Simulation summary

## indium monoantimonide in Cmcm, No. 63, cobalt-on-indium substitution (site 1 of 2), dopant: Co, 16.7%
OFR2 results
remark: doubtful: the cells may differ in a second way, such as a distortion that only some of them made, so their differences needn't come from the stated change
density of states within about 0.4 eV of the Fermi level: 0.519 states/eV per atom

## Pd$_{2}$Au$_{8}$Ag(0 0 1) surface in C2/m, No. 12, 12.3 Å thick
PBEsol results
surface energy: 1.5 J/m²

## ScNbSi(1 0 0) surface in I4/mmm, No. 139, 7.7 Å thick
HISS results
work function: 3.6 eV

## SrNiCuSi(11$\bar{2}$0) surface in P$\bar{6}$m2, No. 187, 6.1 Å thick
r2SCAN results
surface energy: 1.2 J/m²

## Pd$_{4}$Te(1 0 1) surface in P$\bar{4}$2$_{1}$c, No. 114, 7.9 Å thick
r2SCAN results
surface energy: 1.1 J/m²

## CaCu$_{2}$O$_{3}$ in Pmmn, No. 59
LDA results
density of states within about 0.4 eV of the Fermi level: 0.306 states/eV per atom

## ordered Hf$_{0.5}$Ti$_{1.5}$CN in P4/mmm, No. 123, neutral nitrogen vacancy (next to 6 Ti), 32-atom supercell, elemental reference states
PET-MAD-S 1.6 (machine-learned potential) results
defect formation energy: 2.9 eV

## KAsF$_{4}$ in C2, No. 5
HSE06 results
theoretical band gap: 6.3 eV

## SnSi3S6 in R3
LDA results
remark: doubtful: it includes the strain energy of another functional's geometry
energy of mixing from Si2S3 and Sn2S3 in the R-3 structure: -73.30 meV/atom

## La$_{3}$Te$_{4}$ in I$\bar{4}$3d, No. 220, iodine-on-tellurium substitution, site fraction 1/16
PBEsol results
density of states within about 0.4 eV of the Fermi level: 0.778 states/eV per atom

## CoPt3Ni2 in C2/m
EAM (force field) results
shear modulus (Hill average): 58.45 GPa
Young's modulus (Hill average): 161.0 GPa
Poisson's ratio (Hill average): 0.377
longitudinal speed of sound in a polycrystal: 4.233 km/s
transverse speed of sound in a polycrystal: 1.878 km/s
elastic Debye temperature: 270.3 K

## YbAl$_{2}$Ge$_{2}$, (0001) film, ≈14 Å thick, Al → In substitution at the outermost Al sites
r2SCAN results
remark: doubtful
density of states within about 0.2 eV of the Fermi level: 0.150 states/eV per atom

## Ni2NdGe2 in I4/mmm, tetragonal
HSE12 results
net moment: 0.9 μB per atom

## HfFeGe in P4/nmm, (001) surface, 12.4 Å film
HSE06 results
remark: doubtful: it includes the strain energy of another functional's geometry
surface energy: 1.1 J/m²

## Hf3Nb4C2N5 in P1, Se substituting for N (site 3 of 5), 1 in 10
HSE06 results
substitution energy: 4.3 eV

## HgZn3Se2Te2 in P3m1, In substituting for Zn (next to 4 Se), 1 in 12
LDA results
remark: doubtful: it includes the strain energy of another functional's geometry
substitution energy: 0.9 eV

## Ca$_{2}$Mg$_{5}$Y in I4/mmm, No. 139
HSE06 results
density of states within about 0.2 eV of the Fermi level: 0.595 states/eV per atom

## ε-tantalum(III) nitride in P$\bar{6}$2m, No. 189, hydrogen-on-nitrogen substitution, site fraction 1/18
r2SCAN results
density of states within about 0.4 eV of the Fermi level: 0.164 states/eV per atom

## ZrNiCuSi$_{2}$(1 0 0) surface in I$\bar{4}$m2, No. 119, 7.4 Å thick
SCAN+rVV10 results
density of states within about 0.2 eV of the Fermi level: 0.582 states/eV per atom

## TiMoS$_{2}$Se$_{2}$ in Pm, No. 6, iodine-on-sulfur substitution (site 3 of 4), dopant: I, 25%
rVV10 results
density of states within about 0.4 eV of the Fermi level: 0.638 states/eV per atom

## SrCaRuGa in Pm
PBEsol results
volume: 30 Å³ per atom

## Ca$_{2}$PdCuP$_{2}$ in P$\bar{6}$m2, No. 187
AM05 results
remark: doubtful
density of states within about 0.4 eV of the Fermi level: 0.276 states/eV per atom

## Zr$_{2}$AgIn(1 1 0) surface in P4/mmm, No. 123, 4.4 Å thick
vdW-DF-C09 results
density of states within about 0.2 eV of the Fermi level: 1.608 states/eV per atom

## M-type gadolinium orthotantalate(0 1 0) surface, 5.5 Å thick
HSE12 results
ionization potential: 8.4 eV

## MgPtNiAl in F-43m, (110) surface, 4.3 Å film
EAM (force field) results
surface energy: 0.7 J/m²

## Ti$_{3}$Ta$_{2}$Nb$_{2}$Ru$_{7}$ in Pm, No. 6, neutral titanium vacancy (site 3 of 3), calculated in a cell of 28 atoms
r2SCAN results
density of states within about 0.4 eV of the Fermi level: 0.621 states/eV per atom

## zinc-blende boron monophosphide(1 1 0) surface, 19.2 Å thick
r2SCAN+rVV10 results
electron affinity: 5.1 eV

## Mg4ZnGa in P4/mmm, (110) surface, 11.5 Å film
HSE06 results
work function: 3.9 eV

## CsVSe$_{2}$ in C2/c, No. 15
SevenNet-l3i5 (machine-learned potential) results
bulk modulus: 11 GPa

## BeZn4S3Te2 in R3m, (11-20) surface, 5.9 Å film
LDA results
remark: doubtful: it includes the strain energy of another functional's geometry
surface energy: 0.4 J/m²

## TaNb2Mo3Co15Pt3 in P1
PBEsol results
volume: 12 Å³ per atom

## ZrRh$_{3}$Zn$_{2}$ in P$\bar{3}$m1, No. 164, neutral zinc vacancy (site 1 of 3), calculated in a cell of 36 atoms
HSE06 results
density of states within about 0.4 eV of the Fermi level: 0.316 states/eV per atom